Formula, Symmetry, Case, Theory, Remark, Result, measured
sphalerite-type cadmium telluride, -, Ag_{Cd} center, DD-RSH-CAM, "spin-orbit coupling matters here, and is left out; may be too deep; less sure for a partly filled d or f shell; this method missed its lab check", transition level above valence band (0/-1) 0.34 eV; transition level below conduction band (0/-1) 1.62 eV, "CdTe (F-43m): defect level above the valence band 0.107 eV (for Ag, acceptor, substitutional on Cd site)"
amorphous In-Ga-Zn oxide (In:Ga:Zn = 2:3:1), -, "O atom (of a hydroxyl; neighbours Ga at 1.83 Å (which has 4 O), In at 2.15 Å (6 O); H at 1.043 Å; 1.04 Å from the defect) at interstitial H (charge -1; as a hydroxyl; nearest metals Ga at 2.4 Å, Ga at 2.5 Å, In at 2.6 Å, Ga at 2.8 Å and In at 3.2 Å)", LAK on r2SCAN geometries, "such values missed their lab check; a learned potential made the glass; the structure isn't a minimum in HSE06; metals trap two of the electrons, and in HSE06 such forms are almost never as stable as charge +1", quadrupole coupling C_Q of ¹⁷O 6.22 MHz; field-gradient asymmetry η 0.24, -
bimolecular gas-phase abstraction step SiCl3 + MoCl4 → SiCl4 + MoCl3, -, -, CCSD(T)//ωB97X-D3(BJ), "the same calculation in ωB97M-V missed its lab check on activation energies; its basis overbinds saddles with such heavy atoms, so the barrier is probably too low", "activation enthalpy at 298 K (from separated reactants, quartet path) -14.8 kJ/mol", -
"clean strained-Ge (001) surface (2×1, −3.0% in-plane strain)", -, "neutral Te atom on Ge's site, 1.20 nm² surface cell", HSE06-D3(BJ)//r2SCAN+rVV10, r2SCAN+rVV10 missed its lab check; may include the trapping of the dopant's carrier, segregation energy from the ninth atomic layer to the second atomic layer (negative if favourable) -2.25 eV; segregation energy from the ninth atomic layer to the third atomic layer (under a dimer row) (negative if favourable) -1.63 eV; segregation energy from the ninth atomic layer to the fourth atomic layer (between the dimer rows) (negative if favourable) -0.96 eV; segregation energy from the ninth atomic layer to the sixth atomic layer (negative if favourable) -0.41 eV, -
InAl3P4, P-43m, "interstitial Cl, an ordered alloy", r2SCAN with HSE06 band edges, a lower state may be missing; the guest may have taken a host atom's site; a charge may not be stable; an unsure finite-size correction; the host's gap may be too narrow, transition level above valence band (+3/+1) 0.02 eV; transition level below conduction band (+3/+1) 2.39 eV, -
zinc-blende ZnS, -, "V_{Zn}–Na_{Zn} complex, charge -1, atom: Zn with 4 S at 2.30 to 2.41 Å and 1 Na at 2.97 Å, 3.0 Å from the defect", PBEsol ΔSCF on r2SCAN geometries, "such values missed their lab check, which had only other elements", core-level Zn 2p binding-energy shift (relative to the perfect crystal) -0.64 eV, -
unsupported (111) nanosheet comprising 6 cationic layers of orthorhombic Pca21-HfO2, -, "Ps ∥ c, OH⁻-covered positive face and H⁺-covered negative face (1 each), 2 Y on Hf and 1 V_O per 45 Å² cell, dopants in the surface cation layer under the H⁺", r2SCAN+rVV10, not checked against measurements; includes a lasting rearrangement of the host; sensitive to the arrangement of H; the k-mesh can miss a band edge, ionisation energy (polarization's positive face) 6.51 eV; ionisation energy (polarization's negative face) 4.96 eV; electron affinity (polarization's positive face) 2.69 eV; electron affinity (polarization's negative face) 1.13 eV; calculated band gap (counting any surface states) 3.83 eV, -
hydrogen-covered germanium (001)-2×1 surface with its in-plane lattice parameter changed by −1.5%, -, "reaction H* + H* → H2(g) (recombinative desorption) at neighbouring atoms of two dimers in one row (Ge-H and Ge-H), 2.48 nm² surface cell", rev-vdW-DF2//r2SCAN+rVV10, r2SCAN+rVV10 missed its lab check on barriers, "activation barrier 1.26 eV; reverse barrier (from the adsorbed products) -0.05 eV; overall barrier (largest rise from any state to a later one, desorption included) 1.31 eV", -